Rb3K5Cl8 in R-3m, no. 166 by r2SCAN+rVV10 shifted to the HSE06 gap -> onset of direct absorption at 1 per μm 6.49 eV, theoretical onset above band gap 0.01 eV, onset of direct absorption at 10 per μm 7.24 eV, direct absorption at 589 nm 0.00 per μm, efficiency of an ideal solar cell 0.5 μm thick by direct absorption 0.0 %
C8H10F2N6O3 in P-1 by r2SCAN+rVV10 shifted to the HSE06 gap -> onset of direct absorption at 1 per μm 4.10 eV, theoretical onset above band gap 0.14 eV, onset of direct absorption at 10 per μm 4.23 eV, direct absorption at 589 nm 0.00 per μm, efficiency of an ideal solar cell 0.5 μm thick by direct absorption 0.0 %
Rb3Na2NpO6 in C2/m, no. 12 by r2SCAN shifted to the HSE06 gap -> onset of direct absorption at 1 per μm 3.42 eV, theoretical onset above band gap 0.12 eV, onset of direct absorption at 10 per μm 4.39 eV, direct absorption at 589 nm 0.00 per μm, efficiency of an ideal solar cell 0.5 μm thick by direct absorption 0.8 %
K2TlLaBr6 in R3, no. 146 by r2SCAN+rVV10 shifted to the HSE06 gap -> onset of direct absorption at 1 per μm 4.96 eV, theoretical onset above band gap 0.15 eV, onset of direct absorption at 10 per μm 5.43 eV, direct absorption at 589 nm 0.00 per μm, efficiency of an ideal solar cell 0.5 μm thick by direct absorption 0.0 %
C7H2NBr2Cl in P2_1/m, no. 11 by r2SCAN+rVV10 shifted to the HSE06 gap -> onset of direct absorption at 1 per μm 4.12 eV, theoretical onset above band gap 0.10 eV, onset of direct absorption at 10 per μm 4.23 eV, direct absorption at 589 nm 0.00 per μm, efficiency of an ideal solar cell 0.5 μm thick by direct absorption 0.0 %
Gd4GeO8 in Pnma by r2SCAN shifted to the HSE06 gap -> onset of direct absorption at 1 per μm 5.54 eV, theoretical onset above band gap 0.60 eV, onset of direct absorption at 10 per μm 6.00 eV, direct absorption at 589 nm 0.00 per μm, efficiency of an ideal solar cell 0.5 μm thick by direct absorption 0.0 %
CdBrCl in P3m1 by r2SCAN+rVV10 shifted to the HSE06 gap -> onset of direct absorption at 1 per μm 4.35 eV, theoretical onset above band gap 0.15 eV, onset of direct absorption at 10 per μm 5.38 eV, direct absorption at 589 nm 0.00 per μm, efficiency of an ideal solar cell 0.5 μm thick by direct absorption 0.0 %
K3NaPu2O6 in C2/c by r2SCAN shifted to the HSE06 gap -> onset of direct absorption at 1 per μm 2.96 eV, theoretical onset above band gap 0.21 eV, onset of direct absorption at 10 per μm 2.99 eV, direct absorption at 589 nm 0.00 per μm, efficiency of an ideal solar cell 0.5 μm thick by direct absorption 4.7 %
C14H16N10O8S2 in P-1, no. 2 by r2SCAN+rVV10 shifted to the HSE06 gap -> onset of direct absorption at 1 per μm 3.30 eV, theoretical onset above band gap 0.18 eV, onset of direct absorption at 10 per μm 3.62 eV, direct absorption at 589 nm 0.00 per μm, efficiency of an ideal solar cell 0.5 μm thick by direct absorption 2.1 %
β-chromium phosphate by r2SCAN+U shifted to the HSE06 gap -> onset of direct absorption at 1 per μm 4.44 eV, theoretical onset above band gap 0.12 eV, onset of direct absorption at 10 per μm 5.64 eV, direct absorption at 589 nm 0.00 per μm, efficiency of an ideal solar cell 0.5 μm thick by direct absorption 0.0 %
Cs2FeF5 in P4/mmm, no. 123 by r2SCAN+U shifted to the HSE06 gap -> onset of direct absorption at 1 per μm 5.79 eV, theoretical onset above band gap 0.89 eV, onset of direct absorption at 10 per μm 6.28 eV, direct absorption at 589 nm 0.00 per μm, efficiency of an ideal solar cell 0.5 μm thick by direct absorption 0.0 %
RbMnSbI6 in P312, no. 149 by r2SCAN+U+rVV10 shifted to the HSE06 gap -> onset of direct absorption at 1 per μm 3.08 eV, theoretical onset above band gap 0.01 eV, onset of direct absorption at 10 per μm 3.18 eV, direct absorption at 589 nm 0.00 per μm, efficiency of an ideal solar cell 0.5 μm thick by direct absorption 3.7 %